DFT results

With rSCAN, we obtain for LaMoN3 [Ama2] a computed min. direct gap of 1.274 eV.
Calculations on SnHgSrBa [F-43m, #216] with HSE yield a computed min. direct gap of 0.709 eV.
With HSE, we obtain for Mg7Se5Te2 [R3m, #160] a computed min. direct gap of 2.453 eV.
With LAK, we obtain for Al3Ga2InAs6 [P3m1, #156] a computed min. direct gap of 1.074 eV.
With HSE, we obtain for Sn2Pb4S3Se3 [Cm, #8] (-1.5% equibiaxial strain in (100)) a computed min. direct gap of 0.510 eV, an E(ε) − E(0) of 2.224 meV per atom and a mean biaxial stress (tension positive) of -0.658 GPa.
Calculations on HfLi2Na2S2O2 [C2/m, #12] with HSE yield a computed min. direct gap of 2.983 eV.
Calculations on CBr4 [Cmc21] with PBE0 yield a computed min. direct gap of 5.190 eV.
With AM05, we obtain for Ag6Si2O7 [P2/c] (+1.5% uniaxial strain along [010]) a computed min. direct gap of 0.528 eV.
With MS0, we obtain for C8H28F10N4O2Ti2 [P21/c, #14] (remark: not the ground state) a computed min. direct gap of 1.161 eV.
With AM05, we obtain for BiYTl2S4 [P2/m, #10] a computed min. direct gap of 1.359 eV.
Calculations on SrBa2Li3AsSb2 [Amm2, #38] with r²SCAN yield a computed min. direct gap of 1.236 eV.
Calculations on In2LiS3I [Cm, #8] (using the LiIn2Se3I cell parameters) with r²SCAN yield a computed min. direct gap of 1.685 eV.
Calculations on Al2In2PAs3 [Cmm2, #35] (-1.5% equibiaxial strain in (001)) with HSE yield a computed min. direct gap of 1.724 eV, an E(ε) − E(0) of 3.762 meV per atom and a mean biaxial stress (tension positive) of -1.637 GPa.
Calculations on KCl2 [C2/m, #12] with vdW-DF3-opt2 yield a computed min. direct gap of 2.704 eV.
With LDA, we obtain for SrBiO3 [C2/m] a computed min. direct gap of 1.087 eV.
With GW (G0W0@r2SCAN), we obtain for C22H24S2 [P-1, #2] (under 3 GPa) a computed min. direct gap of 4.133 eV.
Calculations on CuSrTeF [P4/nmm, #129] with r2SCAN+D3(BJ) yield a computed min. direct gap of 1.816 eV.
With HSE, we obtain for WO3 [Pbcn, #60] (under 4 GPa) a computed min. direct gap of 2.931 eV. In experiments on WO3 (P21/c) at ambient pressure, the smallest direct gap is 3.5 eV (direct optical gap, photoelectrochemical).
With HSE, we obtain for Ag2Te3 [Fdd2, #43] ([001]–[100] shear strain: +1.8%) a computed min. direct gap of 0.950 eV.
Calculations on Ba2ScNbO6 [Amm2] with HSE yield a computed min. direct gap of 2.802 eV.
With HSE, we obtain for MgZrO3 [R-3] a computed min. direct gap of 6.342 eV.
With B3LYP, we obtain for Hf2Sn3S4Se6 [P3m1] (+0.75% biaxial strain in the (0001) plane) a computed min. direct gap of 2.193 eV.
Calculations on AlAgBaF6 [P312, #149] (under 1.5 GPa) with DSH yield a computed min. direct gap of 8.587 eV.
With HSE06+D3, we obtain for C14H12Cl6Si2 [P-1, #2] (+1% equibiaxial strain in (001)) a computed min. direct gap of 5.267 eV.